Crystal & Space group & Theory & Static dielectric constant \\
\hline
ScInN$_{2}$ & R-3m, rhombohedral & PBEsol & 42.6 \\